Simulation summary

the reaction Al(CH3CH(CH2)CH3)3* + TiCl4* → Al(CH3CH(CH2)CH3)3Cl* + TiCl3* on Al-terminated Al3Ti(110)
functional: harmonic transition-state theory on optB88-vdW//rev-vdW-DF2
remark: the same calculation in rev-vdW-DF2 missed its lab check on barriers; the saddle is only one stage's, and another may be higher; DFT didn't follow the whole path
200 °C forward rate constant per site at unit coverages, log10(k/s⁻¹): 1.6
300 °C forward rate constant per site at unit coverages, log10(k/s⁻¹): 3.7
400 °C forward rate constant per site at unit coverages, log10(k/s⁻¹): 5.2
300 °C reverse rate constant per site at unit coverages, log10(k/s⁻¹): 3.9

the reaction CHCHC* → CHC* + CH* on Mo(110)
functional: harmonic transition-state theory on RPBE//rev-vdW-DF2
200 °C forward rate constant, log10(k/s⁻¹): 9.2
300 °C forward rate constant, log10(k/s⁻¹): 9.8
400 °C forward rate constant, log10(k/s⁻¹): 10.3
300 °C reverse rate constant per site at unit coverages, log10(k/s⁻¹): 1.0

CH3CH2NHCH3(ads) → CH3NHCH2CH2(ads) + H(ads) on NiSi(111) with mixed Ni/Si termination
functional: harmonic transition-state theory on r2SCAN+rVV10//rev-vdW-DF2
remark: the same calculation in rev-vdW-DF2 missed its lab check on barriers
200 °C forward rate constant, log10(k/s⁻¹): -1.3
300 °C forward rate constant, log10(k/s⁻¹): 1.0
400 °C forward rate constant, log10(k/s⁻¹): 2.6
300 °C reverse rate constant per site at unit coverages, log10(k/s⁻¹): -4.0
log10 of the fraction of gas-phase collisions with the surface that lead to reaction at 300 °C: -1.3

CoO(acac)* dissociation to Co(acac)* + O* on the (0001) surface of cobalt, acac: acetylacetonate
functional: harmonic transition-state theory on rev-vdW-DF2
remark: this method missed its lab check on barriers; the saddle has no imaginary mode on a rigid slab
200 °C forward rate constant, log10(k/s⁻¹): 8.1
300 °C forward rate constant, log10(k/s⁻¹): 8.8
400 °C forward rate constant, log10(k/s⁻¹): 9.3
300 °C reverse rate constant per site at unit coverages, log10(k/s⁻¹): 9.7

the reaction Ti(CH3CH(CH3)O)2* → Ti(CH3CH(CH3)O)(CH3C(CH3)O)* + H* on Si-terminated C54-TiSi2(111)
functional: harmonic transition-state theory on rev-vdW-DF2
remark: this method missed its lab check on barriers; the barrier may be too low, as DFT didn't follow the whole path
200 °C forward rate constant, log10(k/s⁻¹): 2.7
300 °C forward rate constant, log10(k/s⁻¹): 4.6
400 °C forward rate constant, log10(k/s⁻¹): 5.9
300 °C reverse rate constant per site at unit coverages, log10(k/s⁻¹): 6.6

formation of cyclo[CH2CH2CH2CH2CH2CH2CHCH]* and H* from cyclo[CH2CH2CH2CH2CH2CH2CH2CH]* on the Si termination of IrSi(011) (lattice constants b < a < c)
functional: harmonic transition-state theory on r2SCAN+rVV10//rev-vdW-DF2
remark: the same calculation in rev-vdW-DF2 missed its lab check on barriers
200 °C forward rate constant, log10(k/s⁻¹): 4.1
300 °C forward rate constant, log10(k/s⁻¹): 5.7
400 °C forward rate constant, log10(k/s⁻¹): 6.8
300 °C reverse rate constant per site at unit coverages, log10(k/s⁻¹): 5.7

Ru(C2H5)(CO)2* fragmentation step giving Ru(C2H5)(CO)* + CO* on an Ru(10-15) slab
functional: harmonic transition-state theory on rev-vdW-DF2
remark: this method missed its lab check on barriers
200 °C forward rate constant, log10(k/s⁻¹): 12.3
300 °C forward rate constant, log10(k/s⁻¹): 12.4
400 °C forward rate constant, log10(k/s⁻¹): 12.5
300 °C reverse rate constant per site at unit coverages, log10(k/s⁻¹): 10.9

elementary step SiHCl* + * → SiH* + Cl* on CoSi2(111) with Si termination
functional: harmonic transition-state theory on r2SCAN+rVV10//rev-vdW-DF2
remark: the same calculation in rev-vdW-DF2 missed its lab check on barriers; the barrier may be too low, as DFT didn't follow the whole path
200 °C forward rate constant, log10(k/s⁻¹): 4.0
300 °C forward rate constant, log10(k/s⁻¹): 5.5
400 °C forward rate constant, log10(k/s⁻¹): 6.6
300 °C reverse rate constant per site at unit coverages, log10(k/s⁻¹): 4.4